{"formula": "tetragonal P42/nmc HfO2 with Al substituting 6.25% of the cation sites and charge-compensating vacancies on 1.56% of the O sites", "case": "epitaxially strained to the (111) plane of the polar phase at -1% biaxial strain, in its own lowest-energy orientation, single Hf30Al2O63 SQS", "xc": "GGA-PBEsol", "remark": "the same calculation in r2SCAN+rVV10 missed its lab check; the tetragonal cell is distorted, and is tetragonal only on average", "mean static permittivity (at fixed strain)": 27.9, "static permittivity normal to the film (at fixed strain, with its fourfold axis at about 55° to the film's normal)": 29.4, "lowest principal static permittivity (at fixed strain)": 20.6, "middle principal static permittivity (at fixed strain)": 27.9, "highest principal static permittivity (at fixed strain)": 35.1}
{"formula": "tetragonal (P42/nmc) Hf0.5Zr0.5O2 with Gd on 6.25% of the cation sites and compensating vacancies on 1.56% of the O sites", "case": "clamped to the polar phase's (111) plane at -2% biaxial strain, in its own lowest orientation, one quasi-random Hf15Zr15Gd2O63 cell", "xc": "GGA-PBEsol", "remark": "the same calculation in r2SCAN+rVV10 missed its lab check; the tetragonal cell is distorted, and is tetragonal only on average", "mean static permittivity (at fixed strain)": 29.4, "static permittivity normal to the film (at fixed strain, with its fourfold axis at about 55° to the film's normal)": 31.6, "lowest principal static permittivity (at fixed strain)": 21.2, "middle principal static permittivity (at fixed strain)": 33.2, "highest principal static permittivity (at fixed strain)": 33.9}
{"formula": "Si-substituted ZrO2 with the tetragonal P42/nmc structure and an Si cation fraction of 6.25%", "case": "cell and ions relaxed to zero stress, single Zr30Si2O64 SQS cell", "xc": "GGA-PBEsol", "remark": "the same calculation in r2SCAN+rVV10 missed its lab check", "mean static permittivity (at fixed strain)": 45.1, "lowest principal static permittivity (at fixed strain)": 21.5, "middle principal static permittivity (at fixed strain)": 46.1, "highest principal static permittivity (at fixed strain)": 67.6}
{"formula": "(Ta, N) co-doped rutile TiO2 with 1 Ta replacing Ti and 1 N replacing O in 16 formula units", "case": "minimum-energy arrangement among those tried, cell and ions relaxed to zero stress, Cm, a ≤ b along the undistorted rutile axes, single-domain state, fixed cell, 0 K", "xc": "GGA-PBEsol", "remark": "the same calculation in r2SCAN+rVV10 missed its lab check; a very soft mode makes the permittivity uncertain along one axis; functionals disagree over twofold along one direction; functionals disagree on how polar it is; the cell is polar, so this may be a frozen ferroelectric's response; undoped rutile TiO2 comes out much too soft", "mean static permittivity": 448, "static permittivity along a": 258, "static permittivity along b": 258, "static permittivity along c": 830}
{"formula": "aluminum and niobium co-doped tetragonal-phase HfO2 (P42/nmc), at 6.25% and 6.25% of cation sites, respectively", "case": "cell and ions relaxed to zero stress, single Hf28Al2Nb2O64 SQS cell", "xc": "HSE", "remark": "the same calculation in r2SCAN+rVV10 missed its lab check; the tetragonal cell is distorted, and is tetragonal only on average; the cell is held, and may deform if free", "mean static permittivity (at fixed strain)": 22.4, "lowest principal static permittivity (at fixed strain)": 16.1, "middle principal static permittivity (at fixed strain)": 24.3, "highest principal static permittivity (at fixed strain)": 26.8}
{"formula": "Y,Ti-codoped m-ZrO2 (P21/c), 12.5% Y and 6.25% Ti per cation site, compensating V_O on 3.12% of O sites", "case": "cell and ions relaxed to zero stress, single Zr26Y4Ti2O62 SQS cell", "xc": "r²SCAN", "mean static permittivity (at fixed strain)": 21.5, "lowest principal static permittivity (at fixed strain)": 16.8, "middle principal static permittivity (at fixed strain)": 21.5, "highest principal static permittivity (at fixed strain)": 26.2}
{"formula": "a (001) superlattice of perovskite SrTiO3 and CaZrO3", "case": "1 and 1 cation planes in turn, stress-free, space group Pc, pseudocubic axes a ≤ b, single domain at 0 K and fixed strain", "xc": "LDA", "remark": "the same calculation in r2SCAN+rVV10 missed its lab check; the cell is polar, so this may be a frozen ferroelectric's response; omits the quantum motion that keeps real SrTiO3 non-polar", "mean static permittivity": 60.4, "static permittivity normal to the layers": 76.1, "static permittivity along a": 52.5, "static permittivity along b": 52.5, "static permittivity along c": 76.2}
{"formula": "Si-substituted HfO2 with the tetragonal P42/nmc structure and an Si cation fraction of 6.25%", "case": "epitaxially strained to the (001) plane of the polar phase at +3% biaxial strain, in its own lowest-energy orientation, single Hf30Si2O64 SQS", "xc": "r2SCAN+rVV10", "remark": "this method missed its lab check; the tetragonal cell is distorted, and is tetragonal only on average", "mean static permittivity (at fixed strain)": 19.5, "static permittivity normal to the film (at fixed strain, with its fourfold axis in the film's plane)": 21.0, "lowest principal static permittivity (at fixed strain)": 16.4, "middle principal static permittivity (at fixed strain)": 20.7, "highest principal static permittivity (at fixed strain)": 21.4}
{"formula": "Mn-doped monoclinic HfO2 (P21/c) with Mn on 6.25% of cation sites and charge-compensating vacancies on 3.12% of O sites", "case": "cell and ions relaxed to zero stress, single Hf30Mn2O62 SQS cell", "xc": "HSE", "mean static permittivity (at fixed strain)": 16.6, "lowest principal static permittivity (at fixed strain)": 14.5, "middle principal static permittivity (at fixed strain)": 17.2, "highest principal static permittivity (at fixed strain)": 18.1}
{"formula": "TiO2 in the rutile structure with Ti partially replaced by Be and Sb (1 and 2, respectively, in 8 formula units)", "case": "most stable configuration found, fully relaxed cell, P1 symmetry, parent rutile axes a ≤ b, monodomain response at 0 K and fixed strain", "xc": "r2SCAN+rVV10 with PBEsol's Born charges and ε∞", "remark": "this method missed its lab check; the rutile cell is partly reconstructed; the cell is polar, so this may be a frozen ferroelectric's response; undoped rutile TiO2 comes out much too soft", "mean static permittivity": 36.3, "static permittivity along a": 33.9, "static permittivity along b": 37.9, "static permittivity along c": 37.2}
{"formula": "perovskite SrHfO3", "case": "(001) film at -3% biaxial strain, space group I4/mcm, pseudocubic axes a ≤ b, single domain at 0 K and fixed strain", "xc": "GGA-PBEsol", "remark": "not checked against measurements; its symmetry isn't settled", "mean static permittivity": 27.6, "static permittivity normal to the film": 30.7, "static permittivity along a": 26.1, "static permittivity along b": 26.1, "static permittivity along c": 30.7}
{"formula": "Sn-doped polar orthorhombic ZrO2 (Pca2₁) with Sn on 12.5% of cation sites", "case": "cell and ions relaxed to zero stress, single Zr28Sn4O64 SQS cell", "xc": "r²SCAN", "mean static permittivity (at fixed strain)": 25.9, "static permittivity along the long axis a (at fixed strain)": 20.0, "static permittivity along b (at fixed strain)": 27.2, "static permittivity along the polar axis c (at fixed strain)": 30.5}
{"formula": "vacancy-compensated Sc-doped Pca2₁ ZrO2, Sc on 6.25% of cation sites and vacancies on 1.56% of O sites", "case": "(001)-oriented film at -3% biaxial strain, single Zr30Sc2O63 special quasirandom structure", "xc": "r²SCAN", "remark": "not checked against measurements", "mean static permittivity (at fixed strain)": 23.5, "static permittivity normal to the film (at fixed strain)": 27.4, "mean optical permittivity": 5.00, "static permittivity along the long axis a (at fixed strain)": 19.7, "static permittivity along b (at fixed strain)": 23.3, "static permittivity along the polar axis c (at fixed strain)": 27.4}
{"formula": "Ruddlesden-Popper Sr2TiO4 with 2 K for Sr and 2 Ta for Ti in 4 formula units", "case": "lowest arrangement found, stress-free, space group Cm, the ideal Ruddlesden-Popper cell's axes a ≤ b, single domain at 0 K and fixed strain", "xc": "GGA-PBEsol", "remark": "the same calculation in r2SCAN+rVV10 missed its lab check; a very soft mode makes the permittivity uncertain along one axis; functionals disagree on whether it's polar; the cell is polar, so this may be a frozen ferroelectric's response; its symmetry isn't settled", "mean static permittivity": 209, "static permittivity along a": 306, "static permittivity along b": 306, "static permittivity along c": 14.5}
{"formula": "Ti-doped polar orthorhombic HfO2 (Pca2₁) with Ti on 6.25% of cation sites", "case": "(111)-oriented film at -2% biaxial strain, single Hf30Ti2O64 special quasirandom structure", "xc": "r2SCAN+rVV10", "remark": "not checked against measurements", "mean static permittivity (at fixed strain)": 21.3, "static permittivity normal to the film (at fixed strain)": 23.0, "mean optical permittivity": 4.89, "static permittivity along the long axis a (at fixed strain)": 19.1, "static permittivity along b (at fixed strain)": 23.0, "static permittivity along the polar axis c (at fixed strain)": 21.9}
{"formula": "tetragonal P42/nmc Hf0.5Zr0.5O2 with La substituting 6.25% of the cation sites and charge-compensating vacancies on 1.56% of the O sites", "case": "epitaxially strained to the (001) plane of the polar phase at -1% biaxial strain, in its own lowest-energy orientation, single Hf15Zr15La2O63 SQS", "xc": "GGA-PBEsol", "remark": "the same calculation in r2SCAN+rVV10 missed its lab check; the tetragonal cell is distorted, and is tetragonal only on average", "mean static permittivity (at fixed strain)": 59.5, "static permittivity normal to the film (at fixed strain, with its fourfold axis in the film's plane)": 57.2, "lowest principal static permittivity (at fixed strain)": 22.6, "middle principal static permittivity (at fixed strain)": 55.6, "highest principal static permittivity (at fixed strain)": 100.2}
{"formula": "vacancy-compensated Er-doped Pca2₁ HfO2, Er on 12.5% of cation sites and vacancies on 3.12% of O sites", "case": "cell and ions relaxed to zero stress, single Hf28Er4O62 SQS cell", "xc": "LDA", "mean static permittivity (at fixed strain)": 22.6, "static permittivity along the long axis a (at fixed strain)": 19.6, "static permittivity along b (at fixed strain)": 22.9, "static permittivity along the polar axis c (at fixed strain)": 25.3}
{"formula": "P21/c monoclinic ZrO2 with cation-site Ga (3.12%) and anion-site F (1.56%)", "case": "cell and ions relaxed to zero stress, single Zr31GaO63F SQS cell", "xc": "LDA", "mean static permittivity (at fixed strain)": 19.2, "lowest principal static permittivity (at fixed strain)": 15.8, "middle principal static permittivity (at fixed strain)": 20.2, "highest principal static permittivity (at fixed strain)": 21.7}
{"formula": "tetragonal (P42/nmc) ZrO2 with Si on 6.25% of the cation sites and uncompensated vacancies on 3.12% of the O sites", "case": "stress-free, one quasi-random Zr30Si2O62 cell", "xc": "r2SCAN+rVV10", "remark": "this method missed its lab check", "mean static permittivity (at fixed strain)": 39.2, "lowest principal static permittivity (at fixed strain)": 24.1, "middle principal static permittivity (at fixed strain)": 42.6, "highest principal static permittivity (at fixed strain)": 50.8}
{"formula": "Be-doped monoclinic Hf0.5Zr0.5O2 (P21/c) with Be on 3.12% of cation sites and charge-compensating vacancies on 1.56% of O sites", "case": "epitaxially strained to the (111) plane of the polar phase at +2% biaxial strain, in its own lowest-energy orientation, single Zr16Hf15BeO63 SQS", "xc": "r2SCAN+rVV10", "remark": "not checked against measurements", "mean static permittivity (at fixed strain)": 19.6, "static permittivity normal to the film (at fixed strain, with its long axis at about 55° to the film's normal, its twofold axis at about 55° to the film's normal and the normal within its obtuse angle)": 19.8, "mean optical permittivity": 4.80, "lowest principal static permittivity (at fixed strain)": 17.2, "middle principal static permittivity (at fixed strain)": 20.2, "highest principal static permittivity (at fixed strain)": 21.3}
{"formula": "tetragonal P42/nmc HfO2 with Mg substituting 9.38% of the cation sites and charge-compensating vacancies on 4.69% of the O sites", "case": "cell and ions relaxed to zero stress, single Hf29Mg3O61 SQS cell", "xc": "r²SCAN", "remark": "the same calculation in r2SCAN+rVV10 missed its lab check; the tetragonal cell is distorted, and is tetragonal only on average; nearer to cubic than to tetragonal", "mean static permittivity (at fixed strain)": 28.0, "lowest principal static permittivity (at fixed strain)": 24.3, "middle principal static permittivity (at fixed strain)": 26.1, "highest principal static permittivity (at fixed strain)": 33.8}
{"formula": "Si-doped, O-deficient polar orthorhombic Pca2_1 HfO2 with Si on 3.12% of cation sites and uncompensated vacancies on 1.56% of O sites", "case": "cell and ions relaxed to zero stress, single Hf31SiO63 SQS cell", "xc": "r2SCAN+rVV10", "remark": "not checked against measurements", "mean static permittivity (at fixed strain)": 21.5, "mean optical permittivity": 4.87, "static permittivity along the long axis a (at fixed strain)": 18.9, "static permittivity along b (at fixed strain)": 23.5, "static permittivity along the polar axis c (at fixed strain)": 22.0}
{"formula": "TiO2 (anatase, 8 f.u.) with Ti partially replaced by 2 In and 2 Sb", "case": "most stable of the configurations tested, unstressed P2221 structure, axes as in ideal anatase with a ≤ b, single-domain constant-strain values at 0 K", "xc": "r2SCAN+rVV10 with PBEsol's Born charges and ε∞", "remark": "this method missed its lab check", "mean static permittivity": 19.3, "static permittivity along a": 20.2, "static permittivity along b": 20.2, "static permittivity along c": 17.3}
{"formula": "yttrium and tantalum co-doped tetragonal-phase Hf0.5Zr0.5O2 (P42/nmc), at 6.25% and 6.25% of cation sites, respectively", "case": "cell and ions relaxed to zero stress, single Hf14Zr14Y2Ta2O64 SQS cell", "xc": "r2SCAN+rVV10", "remark": "this method missed its lab check; linear only in small fields", "mean static permittivity (at fixed strain)": 53.9, "lowest principal static permittivity (at fixed strain)": 19.9, "middle principal static permittivity (at fixed strain)": 64.4, "highest principal static permittivity (at fixed strain)": 77.4}